formula; case; functional; remark; initial-state Zn 1s core-level shift (CLS) from the mean Zn binding energy in the defect-free film [eV]; ΔEB(Zn 1s, initial state) with respect to the same site in the defect-free cell [eV]
a-InZnO (In:Zn = 1:3); "Zn atom (neighbours O at 1.93, 1.95 and 2.00 Å; H at 1.69 Å; nearest metal Zn at 2.85 Å; 1.69 Å from the defect) at an O vacancy holding one H (charge +1; as H on metal; the missing O was bonded to 2 In and 2 Zn; nearest metals Zn at 1.8 Å, In at 2.2 Å, In at 2.4 Å, Zn at 2.6 Å and Zn at 3.0 Å)"; r²SCAN; "not checked against measurements; a learned potential made the glass; without the cell's charged background, about 0.2 eV higher per unit of positive charge; with the core hole its sign may differ"; 0.54; 0.45
amorphous InGaZnO4; "Zn atom (bonded to 4 O; 2.98 Å from the defect) at an O vacancy (charge 0; the missing O was bonded to 1 In, 1 Ga and 1 Zn; nearest metals In at 1.6 Å, Ga at 1.7 Å, Zn at 2.2 Å, Zn at 3.0 Å and Ga at 3.6 Å)"; r²SCAN; "not checked against measurements; a learned potential made the glass; with the core hole its sign may differ"; 0.50; 0.05
amorphous In-Ga-Zn-O (In:Ga:Zn = 1:1:4); "Zn atom (bonded to 4 O; 2.66 Å from the defect) at interstitial H (charge -1; as a hydroxyl; nearest metals In at 2.5 Å, Zn at 2.7 Å, Zn at 2.7 Å, Zn at 2.7 Å and Zn at 2.7 Å)"; r²SCAN; "not checked against measurements; a learned potential made the glass; metals trap two of the electrons, and in HSE06 such forms are almost never as stable as charge +1; includes a lasting rearrangement of the glass; without the cell's charged background, about 0.2 eV higher per unit of positive charge; with the core hole its sign may differ"; -0.09; -0.40
amorphous In-Ga-Zn oxide (In:Ga:Zn = 2:2:1); "Zn atom (neighbours O at 1.89 and 1.97 Å; H at 1.59 Å; nearest metal Ga at 3.01 Å; 1.59 Å from the defect) at interstitial H (charge -1; as H on metal; nearest metals Zn at 1.6 Å, In at 2.3 Å, In at 2.6 Å, Ga at 3.4 Å and In at 3.6 Å)"; r²SCAN; "not checked against measurements; a learned potential made the glass; usually not the lowest form at this charge; without the cell's charged background, about 0.2 eV higher per unit of positive charge; with the core hole its sign may differ"; 1.19; 0.70
amorphous In-Ga-Zn-O (In:Ga:Zn = 1:1:2); "Zn atom (bonded to 5 O; 3.51 Å from the defect) at an O vacancy holding two H (charge +2; as one H on metal and a hydroxyl; the missing O was bonded to 2 In and 2 Zn; nearest metals Zn at 1.8 Å, In at 2.1 Å, In at 2.4 Å, Zn at 3.0 Å and Ga at 3.4 Å)"; r²SCAN; "not checked against measurements; a learned potential made the glass; without the cell's charged background, about 0.2 eV higher per unit of positive charge; with the core hole its sign may differ"; -0.19; 0.07
a-InZnO (In:Zn = 1:2); "Zn atom (bonded to 5 O; 3.73 Å from the defect) at interstitial H (charge -1; as H on metal; nearest metals Zn at 1.5 Å, In at 2.2 Å, Zn at 2.5 Å, In at 2.6 Å and Zn at 2.8 Å)"; r²SCAN; "not checked against measurements; a learned potential made the glass; usually not the lowest form at this charge; includes a lasting rearrangement of the glass; without the cell's charged background, about 0.2 eV higher per unit of positive charge; with the core hole its sign may differ"; 0.07; 0.03
a-InZnO (In:Zn = 1:1); "Zn atom (neighbours O at 1.96, 1.97, 1.97 and 1.98 Å; nearest metal In at 2.94 Å; 2.2 Å from the defect) at an O vacancy (charge +2; the missing O was bonded to 2 In and 1 Zn; nearest metals In at 2.1 Å, Zn at 2.2 Å, In at 2.3 Å, Zn at 2.9 Å and In at 2.9 Å)"; r²SCAN; "not checked against measurements; a learned potential made the glass; without the cell's charged background, about 0.2 eV higher per unit of positive charge; with the core hole its sign may differ"; 0.33; 0.58
amorphous In-Ga-Zn-O (In:Ga:Zn = 5:1:6); "Zn atom (bonded to 4 O; 2.70 Å from the defect) at interstitial H (charge +1; as a hydroxyl; nearest metals Zn at 2.5 Å, In at 2.5 Å, Ga at 2.6 Å, Zn at 2.7 Å and Zn at 3.0 Å)"; r²SCAN; "not checked against measurements; a learned potential made the glass; includes a lasting rearrangement of the glass; without the cell's charged background, about 0.2 eV higher per unit of positive charge; with the core hole its sign may differ"; 0.10; 0.12
a-GaZnO (Ga:Zn = 1:5); "Zn atom (bonded to 4 O; 2.71 Å from the defect) at an O vacancy holding one H (charge +1; as H on metal; the missing O was bonded to 4 Zn; nearest metals Zn at 1.8 Å, Zn at 1.9 Å, Zn at 1.9 Å, Zn at 2.7 Å and Ga at 3.8 Å)"; r²SCAN; "not checked against measurements; a learned potential made the glass; without the cell's charged background, about 0.2 eV higher per unit of positive charge; with the core hole its sign may differ"; 0.60; 0.49
amorphous In-Ga-Zn-O (In:Ga:Zn = 10:1:1); "Zn atom (bonded to 4 O; 3.18 Å from the defect) at an O vacancy (charge +2; the missing O was bonded to 3 In; nearest metals In at 2.4 Å, In at 2.6 Å, In at 2.9 Å, In at 2.9 Å and Zn at 3.2 Å)"; r²SCAN; "not checked against measurements; a learned potential made the glass; without the cell's charged background, about 0.2 eV higher per unit of positive charge; with the core hole its sign may differ"; 0.02; 0.19
amorphous In-Ga-Zn-O (In:Ga:Zn = 4:1:1); "Zn atom (neighbours O at 1.93, 1.95, 2.18 and 2.19 Å; H at 1.90 Å; nearest metal In at 2.76 Å; 1.9 Å from the defect) at an O vacancy holding two H (charge +2; as one H on metal and a hydroxyl; the missing O was bonded to 3 In and 1 Zn; nearest metals Zn at 1.9 Å, In at 2.1 Å, In at 2.2 Å, In at 2.4 Å and In at 3.6 Å)"; r²SCAN; "not checked against measurements; a learned potential made the glass; without the cell's charged background, about 0.2 eV higher per unit of positive charge; with the core hole its sign may differ"; 0.91; 0.39
amorphous In-Ga-Zn-O (In:Ga:Zn = 2:3:1); "Zn atom (bonded to 3 O and 1 H; to 4 O without the defect; 1.70 Å from the defect) at an O vacancy holding two H (charge 0; as two H on metals; the missing O was bonded to 1 In and 2 Ga; nearest metals Ga at 1.8 Å, In at 2.1 Å, Ga at 2.5 Å, Zn at 3.3 Å and Ga at 3.4 Å)"; r²SCAN; "not checked against measurements; a learned potential made the glass; with the core hole its sign may differ"; -0.41; -0.11
amorphous In-Ga-Zn-O (In:Ga:Zn = 2:1:1); "Zn atom (neighbours O at 1.94, 2.01 and 2.03 Å; H at 1.67 Å; nearest metal In at 2.95 Å; 1.67 Å from the defect) at interstitial H (charge -1; as H on metal; nearest metals Zn at 1.7 Å, In at 2.0 Å, Ga at 2.7 Å, In at 3.2 Å and In at 3.3 Å)"; r²SCAN; "not checked against measurements; a learned potential made the glass; usually not the lowest form at this charge; without the cell's charged background, about 0.2 eV higher per unit of positive charge; with the core hole its sign may differ"; 0.20; -0.01
amorphous In-Ga-Zn-O (In:Ga:Zn = 1:3:2); "Zn atom (bonded to 4 O; 3.72 Å from the defect) at an O vacancy (charge +2; the missing O was bonded to 1 In, 1 Ga and 1 Zn; nearest metals Zn at 2.4 Å, In at 2.9 Å, Ga at 3.2 Å, Ga at 3.3 Å and Ga at 3.4 Å)"; r²SCAN; "not checked against measurements; a learned potential made the glass; without the cell's charged background, about 0.2 eV higher per unit of positive charge; with the core hole its sign may differ"; -0.31; -0.08
amorphous In-Ga-Zn-O (In:Ga:Zn = 3:1:2); "Zn atom (bonded to 4 O; 2.61 Å from the defect) at an O vacancy holding two H (charge +2; as one H on metal and a hydroxyl; the missing O was bonded to 2 In and 1 Ga; nearest metals Ga at 1.8 Å, In at 2.2 Å, In at 2.4 Å, Ga at 3.4 Å and Zn at 3.5 Å)"; r²SCAN; "not checked against measurements; a learned potential made the glass; without the cell's charged background, about 0.2 eV higher per unit of positive charge; with the core hole its sign may differ"; -0.09; 0.24
a-GaZnO (Ga:Zn = 5:1); "Zn atom (bonded to 4 O; 3.78 Å from the defect) at interstitial H (charge -1; as H on metal; nearest metals Ga at 1.7 Å, Ga at 2.0 Å, Ga at 2.5 Å, Zn at 2.9 Å and Ga at 3.1 Å)"; r²SCAN; "not checked against measurements; a learned potential made the glass; usually not the lowest form at this charge; without the cell's charged background, about 0.2 eV higher per unit of positive charge; with the core hole its sign may differ"; 0.26; -0.02